DFT results

When the reaction Ta-O-H* + Hf(NMe2)4 → Ta-O-Hf(NMe2)3* + HNMe2 (next cycle's ligand exchange; following O-H* + TaCl5 → O-TaCl4* + HCl and then O-TaCl4* + H2O → O-TaCl3(OH)* + HCl and then O-TaCl3(OH)* + H2O → O-TaCl2(OH)2* + HCl and then O-TaCl2(OH)2* + H2O → O-TaCl(OH)3* + HCl and then O-TaCl(OH)3* + H2O → O-Ta(OH)4* + HCl; the grafted Ta is bonded to one O and one OH of the surface) on hydroxylated α-cristobalite SiO$_2$(101) with 4.9 single silanols per nm² (1.63 nm² cell) is calculated with rev-vdW-DF2//r2SCAN+rVV10 (remark: r2SCAN+rVV10 missed its lab check on barriers; no saddle was found), the overall kinetic barrier for reaction and desorption (largest cumulative climb between any state and a later one) is 0.70 eV. We ran RPBE//r2SCAN+rVV10 on the reaction SiH3(g) + H* → SiH4(g) (abstraction by a radical) at a surface Si atom on hydrogen-passivated silicon (110) surface (1.25 nm² cell) (remark: r2SCAN+rVV10 missed its lab check on barriers; no saddle was found; the barrier from the intact adsorbed state is unknown) and found that its overall kinetic barrier for reaction and desorption (largest cumulative climb between any state and a later one) is 0.00 eV.